{"compound": "Ag6InSn", "space_group": "P-6m2, #187", "system": "neutral Sn interstitial, 24-atom cell, from the pure elements", "method": "MACE-MPA-0 (machine-learned potential)", "E_form [eV]": 2.3}
{"compound": "Co4B3", "space_group": "C2/c, #15", "system": "neutral Co-on-B antisite defect (9-fold site), 42-atom cell, B-rich", "method": "hybrid DFT (HSE06)", "remark": "doubtful: it includes the strain energy of another functional's geometry", "E_form [eV]": 2.9}
{"compound": "YIrGe", "space_group": "Pnma, #62", "system": "neutral Ge monovacancy, 24-atom cell, from the pure elements", "method": "DFT (PBEsol)", "E_form [eV]": 3.1}
{"compound": "Au2AgSn", "space_group": "P4/mmm, #123", "system": "neutral Au monovacancy, 32-atom cell, from the pure elements", "method": "vdW-DF-cx", "remark": "doubtful: it includes the strain energy of another functional's geometry", "E_form [eV]": 1.0}
{"compound": "LiZrNiIn", "space_group": "F-43m, #216", "system": "neutral In monovacancy, 32-atom cell, from the pure elements", "method": "hybrid DFT (HSE06)", "remark": "doubtful: it includes the strain energy of another functional's geometry", "E_form [eV]": 4.7}
{"compound": "ordered Ga0.8Al0.2As0.4Sb0.6", "space_group": "Cm, #8", "system": "neutral Ga monovacancy (next to 2 As and 2 Sb), 30-atom cell, from the pure elements", "method": "DFT (LDA)", "remark": "doubtful: it includes the strain energy of another functional's geometry", "E_form [eV]": 2.7}
{"compound": "ordered Ge0.875Si0.125", "space_group": "Pm, #6", "system": "neutral Si monovacancy, 32-atom cell, Si-rich", "method": "optPBE-vdW", "remark": "doubtful: it includes the strain energy of another functional's geometry", "E_form [eV]": 1.8}
{"compound": "In4Al3As4Sb3", "space_group": "Imm2, #44", "system": "neutral In monovacancy (site 3 of 4), 28-atom cell, from the pure elements", "method": "DFT (r2SCAN)", "remark": "doubtful", "E_form [eV]": 3.8}
{"compound": "BaAuSb", "space_group": "P63/mmc, #194", "system": "neutral Sb monovacancy, 24-atom cell, from the pure elements", "method": "DFT (r2SCAN)", "E_form [eV]": 2.8}
{"compound": "ordered In0.375Ga0.625P0.875As0.125", "space_group": "Cm, #8", "system": "neutral P monovacancy (site 4 of 7), 32-atom cell, from the pure elements", "method": "DFT (LDA)", "remark": "doubtful: it includes the strain energy of another functional's geometry", "E_form [eV]": 3.0}
{"compound": "MgPt4PdSb", "space_group": "P4/mmm, #123", "system": "neutral Pt monovacancy, 28-atom cell, from the pure elements", "method": "PET-OMAD-S (machine-learned potential)", "E_form [eV]": 1.4}
{"compound": "Sc6IrO12", "space_group": "R-3, #148", "system": "neutral Ir-on-Sc antisite defect, 38-atom cell, from the pure elements", "method": "DFT (PBEsol)", "E_form [eV]": 8.1}
{"compound": "Y2AuZn", "space_group": "P4/mmm, #123", "system": "neutral Au-on-Zn antisite defect, 32-atom cell, from the pure elements", "method": "DFT (LDA)", "remark": "doubtful: it includes the strain energy of another functional's geometry", "E_form [eV]": -1.3}
{"compound": "MnAu7In2Sb2", "space_group": "I4/mmm, #139", "system": "neutral Sb-on-In antisite defect, 24-atom cell, from the pure elements", "method": "DFT (PBEsol)", "remark": "not the ground state", "E_form [eV]": 0.3}
{"compound": "Ba2VPO7", "space_group": "Cm", "system": "neutral H interstitial, 33-atom cell, from the pure elements", "method": "r2SCAN+rVV10", "E_form [eV]": 0.2}
{"compound": "NiCu2Al4", "space_group": "I4/mmm, #139", "system": "neutral Cu monovacancy, 28-atom cell, from the pure elements", "method": "AM05", "remark": "doubtful: it includes the strain energy of another functional's geometry", "E_form [eV]": 0.6}
{"compound": "PdCuGaO4", "space_group": "Imma, #74", "system": "neutral Ga-on-Cu antisite defect, 28-atom cell, from the pure elements", "method": "r2SCAN+D3(BJ)-ATM", "E_form [eV]": -2.1}
{"compound": "Au5In", "space_group": "P2/m, #10", "system": "neutral In-on-Au antisite defect (site 2 of 3), 36-atom cell, Au-rich", "method": "BEEF-vdW", "remark": "doubtful: it includes the strain energy of another functional's geometry", "E_form [eV]": 0.3}
{"compound": "Ga7P3Sb4", "space_group": "Cm, #8", "system": "neutral P-on-Ga antisite defect (site 4 of 7), 42-atom cell, from the pure elements", "method": "DFT (r2SCAN)", "E_form [eV]": 2.1}
{"compound": "LiBaInCl6", "space_group": "P312, #149", "system": "neutral Cl interstitial, 27-atom cell, from the pure elements", "method": "r2SCAN+D3(BJ)-ATM", "E_form [eV]": 0.5}
{"compound": "spinel Sc2MnS4", "system": "neutral Li interstitial, 28-atom cell, from the pure elements", "method": "MS0", "remark": "not the ground state; doubtful: it includes the strain energy of another functional's geometry", "E_form [eV]": -0.1}
{"compound": "Ti2PdN", "space_group": "P63/mmc, #194", "system": "neutral N monovacancy, 32-atom cell, from the pure elements", "method": "DFT (r2SCAN)", "E_form [eV]": 4.3}
{"compound": "Cs2PaF7", "space_group": "C2/c", "system": "neutral H interstitial, 40-atom cell, from the pure elements", "method": "hybrid DFT (HSE06)", "remark": "doubtful: it includes the strain energy of another functional's geometry", "E_form [eV]": 2.7}
{"compound": "Ni6AlTe2", "space_group": "Cm, #8", "system": "neutral Al interstitial, 36-atom cell, from the pure elements", "method": "PET-MAD-S 1.6 (machine-learned potential)", "remark": "doubtful: a label or description may not fit the structure that was computed", "E_form [eV]": 0.3}
{"compound": "SbTeBr", "space_group": "C2/m, #12", "system": "neutral Te monovacancy, 36-atom cell, from the pure elements", "method": "r2SCAN+D3(BJ)", "E_form [eV]": 1.3}
{"compound": "Ti2RhPtCu2Al2", "space_group": "P-4m2, #115", "system": "neutral Pt monovacancy, 32-atom cell, from the pure elements", "method": "DFT (r2SCAN)", "E_form [eV]": 3.4}
{"compound": "BaLaNiBiO6", "space_group": "Cm, #8", "system": "neutral Ba monovacancy, 40-atom cell, from the pure elements", "method": "optB88-vdW", "remark": "doubtful: it includes the strain energy of another functional's geometry", "E_form [eV]": 8.2}
{"compound": "VGa2O4", "space_group": "Imma, #74", "system": "neutral Ga monovacancy (4-fold site), 28-atom cell, from the pure elements", "method": "DFT (r2SCAN)", "E_form [eV]": 0.8}
{"compound": "ZrNbW4", "space_group": "F-43m", "system": "neutral Nb-on-W antisite, 24-atom cell, from the pure elements", "method": "MS2", "E_form [eV]": 0.1}
{"compound": "CaZrIr2", "space_group": "P4/mmm, #123", "system": "neutral Ca monovacancy, 32-atom cell, from the pure elements", "method": "PET-OMat-S (machine-learned potential)", "E_form [eV]": 2.8}
{"compound": "Cu2In", "space_group": "Fd-3m, #227", "system": "neutral B interstitial, 24-atom cell, In-rich", "method": "DFT (r2SCAN)", "E_form [eV]": 2.7}
{"compound": "ordered AlP0.25As0.75", "space_group": "Pm, #6", "system": "neutral As monovacancy (site 3 of 3), 32-atom cell, from the pure elements", "method": "DFT (PBEsol)", "E_form [eV]": 3.9}